DFT results

* As2 B2 In1 P1 (space group P3m1, #156), Zn atom occupying a B lattice site (next to 4 As), sublattice concentration 1/8: DFT-PBEsol density of states within about 0.4 eV of the Fermi level 0.125 states/eV per atom